{"formula": "CaGe₄O₉", "sg": "No. 5", "xc": "DFT (r2SCAN)", "density [g/cm^3]": 4.65, "signed distance to the hull of all other phases (positive above) [meV atom⁻¹]": 27, "cohesive energy (E_coh) [eV/atom]": 5.14, "experiment": "CaGe4O9 (hexagonal): density = 4.61 g/cm³"}
{"formula": "In₅AgS₈", "sg": "No. 216", "xc": "DFT (r2SCAN)", "density [g/cm^3]": 4.84, "signed distance to the hull of all other phases (positive above) [meV atom⁻¹]": -13, "cohesive energy (E_coh) [eV/atom]": 3.47, "experiment": "In5AgS8 (spinel, Fd-3m): density = 4.85 g/cm³ (experimental, not X-ray)"}
{"formula": "Sn₆V₆Y", "sg": "No. 191", "xc": "DFT (PBEsol)", "density [g/cm^3]": 7.86, "signed distance to the hull of all other phases (positive above) [meV atom⁻¹]": -39, "DOS at the Fermi level [per eV per atom]": 0.33}
{"formula": "Cr₅Mn₇Li₂₄O₃₆", "sg": "No. 1", "xc": "r²SCAN+U", "density [g/cm^3]": 3.86, "signed distance to the hull of all other phases (positive above) [meV atom⁻¹]": 11}
{"formula": "Na3YBr6", "sg": "P21/c", "xc": "DFT (r2SCAN)", "density [g/cm^3]": 3.58, "signed distance to the hull of all other phases (positive above) [meV atom⁻¹]": 11, "cohesive energy (E_coh) [eV/atom]": 3.47}
{"formula": "B20 cobalt monogermanide", "xc": "DFT (r2SCAN)", "density [g/cm^3]": 9.05, "signed distance to the hull of all other phases (positive above) [meV atom⁻¹]": 84, "cohesive energy (E_coh) [eV/atom]": 4.32, "DOS at the Fermi level [per eV per atom]": 0.25, "experiment": "CoGe (Ni3Sn4 type, C2/m): density = 8.24 g/cm³ (pycnometric)"}
{"formula": "Ca₈As₅Br", "sg": "No. 82", "xc": "DFT (r2SCAN)", "density [g/cm^3]": 3.57, "signed distance to the hull of all other phases (positive above) [meV atom⁻¹]": -5, "cohesive energy (E_coh) [eV/atom]": 3.81}
{"formula": "Mg2VO3", "sg": "C2/m", "xc": "r²SCAN+U", "density [g/cm^3]": 4.28, "signed distance to the hull of all other phases (positive above) [meV atom⁻¹]": 0}
{"formula": "delafossite silver indium oxide", "xc": "r²SCAN+rVV10", "density [g/cm^3]": 7.26, "signed distance to the hull of all other phases (positive above) [meV atom⁻¹]": -22, "cohesive energy (E_coh) [eV/atom]": 4.15}
{"formula": "cobalt dioxide", "sg": "No. 12", "xc": "r²SCAN+U+rVV10", "density [g/cm^3]": 4.88, "signed distance to the hull of all other phases (positive above) [meV atom⁻¹]": 173}
{"formula": "ZnCd₂Te₃", "sg": "No. 9", "xc": "r²SCAN+rVV10", "density [g/cm^3]": 5.77, "signed distance to the hull of all other phases (positive above) [meV atom⁻¹]": 4, "cohesive energy (E_coh) [eV/atom]": 2.49}
{"formula": "Ir₇Co₃", "sg": "No. 12", "xc": "DFT (r2SCAN)", "density [g/cm^3]": 18.92, "signed distance to the hull of all other phases (positive above) [meV atom⁻¹]": 41, "cohesive energy (E_coh) [eV/atom]": 6.36, "DOS at the Fermi level [per eV per atom]": 1.01}
{"formula": "CdAg₂SiTe₃Se", "sg": "No. 1", "xc": "r²SCAN+rVV10", "density [g/cm^3]": 5.76, "signed distance to the hull of all other phases (positive above) [meV atom⁻¹]": 33, "cohesive energy (E_coh) [eV/atom]": 3.08}
{"formula": "BaPbO2", "sg": "C2/c", "xc": "DFT (r2SCAN)", "density [g/cm^3]": 7.81, "signed distance to the hull of all other phases (positive above) [meV atom⁻¹]": 59, "cohesive energy (E_coh) [eV/atom]": 4.67}
{"formula": "Bi₂Ca₄O", "sg": "No. 139", "xc": "r²SCAN+rVV10", "density [g/cm^3]": 5.40, "signed distance to the hull of all other phases (positive above) [meV atom⁻¹]": -65, "cohesive energy (E_coh) [eV/atom]": 4.16}
{"formula": "Al₅IrZr", "sg": "No. 123", "xc": "DFT (r2SCAN)", "density [g/cm^3]": 5.84, "signed distance to the hull of all other phases (positive above) [meV atom⁻¹]": 20, "cohesive energy (E_coh) [eV/atom]": 5.09, "DOS at the Fermi level [per eV per atom]": 0.31}
{"formula": "PtLiH₃", "sg": "No. 63", "xc": "DFT (r2SCAN)", "density [g/cm^3]": 7.28, "signed distance to the hull of all other phases (positive above) [meV atom⁻¹]": 89, "cohesive energy (E_coh) [eV/atom]": 3.15, "DOS at the Fermi level [per eV per atom]": 0.06}
{"formula": "rutile ZnF2", "sg": "P42/mnm", "xc": "DFT (r2SCAN)", "density [g/cm^3]": 4.96, "cohesive energy (E_coh) [eV/atom]": 3.67, "experiment": "density = 4.9 g/cm³ (tetragonal), cohesive energy = 3.63 eV per atom (heats of formation)"}
{"formula": "Ti₄O₃N", "sg": "No. 221", "xc": "DFT (r2SCAN)", "density [g/cm^3]": 5.44, "signed distance to the hull of all other phases (positive above) [meV atom⁻¹]": 207, "cohesive energy (E_coh) [eV/atom]": 6.39, "DOS at the Fermi level [per eV per atom]": 0.58}
{"formula": "Ga₄Co₅Fe", "sg": "No. 166", "xc": "DFT (r2SCAN)", "density [g/cm^3]": 9.01, "signed distance to the hull of all other phases (positive above) [meV atom⁻¹]": 13, "cohesive energy (E_coh) [eV/atom]": 4.17, "DOS at the Fermi level [per eV per atom]": 0.29}
{"formula": "Ni₂CoLa₈", "sg": "No. 12", "xc": "DFT (r2SCAN)", "density [g/cm^3]": 6.28, "cohesive energy (E_coh) [eV/atom]": 4.24}
{"formula": "Pt₂Fe", "sg": "No. 139", "xc": "DFT (r2SCAN)", "density [g/cm^3]": 17.18, "signed distance to the hull of all other phases (positive above) [meV atom⁻¹]": 5, "cohesive energy (E_coh) [eV/atom]": 5.65, "DOS at the Fermi level [per eV per atom]": 0.57}
{"formula": "Ni₅TiSc₄", "sg": "No. 65", "xc": "DFT (r2SCAN)", "density [g/cm^3]": 5.71, "cohesive energy (E_coh) [eV/atom]": 4.84, "DOS at the Fermi level [per eV per atom]": 0.754}
{"formula": "In₄CdSb₄S", "sg": "No. 44", "xc": "DFT (r2SCAN)", "density [g/cm^3]": 5.47, "signed distance to the hull of all other phases (positive above) [meV atom⁻¹]": 37, "cohesive energy (E_coh) [eV/atom]": 2.70}
{"formula": "GaCuOS", "sg": "No. 14", "xc": "DFT (r2SCAN)", "density [g/cm^3]": 4.49, "signed distance to the hull of all other phases (positive above) [meV atom⁻¹]": 90, "cohesive energy (E_coh) [eV/atom]": 4.20}
{"formula": "AlGeTe3", "sg": "P-31m", "xc": "r²SCAN+rVV10", "density [g/cm^3]": 5.37, "signed distance to the hull of all other phases (positive above) [meV atom⁻¹]": -2, "cohesive energy (E_coh) [eV/atom]": 3.36}
{"formula": "Cu₃AsTe₄", "sg": "No. 121", "xc": "r²SCAN+rVV10", "density [g/cm^3]": 6.18, "signed distance to the hull of all other phases (positive above) [meV atom⁻¹]": 13, "cohesive energy (E_coh) [eV/atom]": 3.22, "DOS at the Fermi level [per eV per atom]": 0.28}
{"formula": "K3SbS3", "sg": "P213", "xc": "r²SCAN+rVV10", "density [g/cm^3]": 2.69, "signed distance to the hull of all other phases (positive above) [meV atom⁻¹]": -107, "cohesive energy (E_coh) [eV/atom]": 3.29}
{"formula": "Nb₅Sr₄O₁₅", "sg": "No. 12", "xc": "DFT (r2SCAN)", "density [g/cm^3]": 5.45, "signed distance to the hull of all other phases (positive above) [meV atom⁻¹]": 1, "cohesive energy (E_coh) [eV/atom]": 6.54, "DOS at the Fermi level [per eV per atom]": 0.21}
{"formula": "rock-salt strontium selenide", "xc": "DFT (r2SCAN)", "density [g/cm^3]": 4.48, "signed distance to the hull of all other phases (positive above) [meV atom⁻¹]": -511, "cohesive energy (E_coh) [eV/atom]": 4.54, "experiment": "density = 4.544 g/cm³, cohesive energy = 191 kcal/mol (298 K)"}
{"formula": "Ga₈CoSm₂", "sg": "No. 123", "xc": "DFT (r2SCAN)", "density [g/cm^3]": 7.58, "signed distance to the hull of all other phases (positive above) [meV atom⁻¹]": 42, "DOS at the Fermi level [per eV per atom]": 0.35}
{"formula": "HoICl₂", "sg": "No. 12", "xc": "r²SCAN+rVV10", "density [g/cm^3]": 4.47, "signed distance to the hull of all other phases (positive above) [meV atom⁻¹]": 10}